ScBiSe₃ [No. 11], (010) slab, thickness t = 3.9 Å by HSEsol → ionisation energy 6.3 eV
CsKOs₂F₁₂ [No. 166] by HSE → highest spin moment of any atom 1.484 Bohr magnetons, median energy of optical transitions 11.18 eV
Ag₈In₃ [No. 12], (110) slab, thickness t = 11.2 Å by HSE → WF 4.0 eV
wolframite-type MgMoO₄, In_{Mo} center, substituted fraction x = 1/4 by r²SCAN+D3(BJ) → total spin magnetic moment of the cell 3 Bohr magnetons, highest spin moment of any atom 0.783 Bohr magnetons
TiMnCo₂ [No. 123] by PET-OMat-S (machine-learned potential) → volume 12 Å³/atom
Hf₂Nb₂CN₂ [No. 5] by OFR2 → D(E) averaged from about 0.4 eV below to about 0.4 eV above EF 0.418 states/eV per atom
Na₂CrF₄ [No. 14], (010) slab, thickness t = 4.7 Å by PBEsol+DMFT → largest paramagnetic-state d-shell local moment at long times 3.908 Bohr magnetons, largest equal-time local magnetic moment of any d shell 3.941 Bohr magnetons
MgRh₃In₂ [No. 164], (112̄0) slab, thickness t = 8.9 Å by GGA-PBEsol → D(E) averaged from about 0.2 eV below to about 0.2 eV above EF 0.553 states/eV per atom
Y5ScAl4 [P4/mmm], (110) surface, 7.5 Å film by r²SCAN+SOC → WF 3.5 eV
HfZr5N3 [Cmmm], neutral Zr vacancy (site 3 of 4), 36-atom cell, from the pure elements by r²SCAN+SOC (remark: doubtful: it includes the strain energy of another functional's geometry) → E_form 4.1 eV
BaPdIn [No. 12] by MS1 → D(E) averaged from about 0.2 eV below to about 0.2 eV above EF 0.651 states/eV per atom
Sr₂AgZn₄Ga₃ [No. 115], Znᵢ× center, 30-atom supercell by optB88-vdW → D(E) averaged from about 0.4 eV below to about 0.4 eV above EF 0.413 states/eV per atom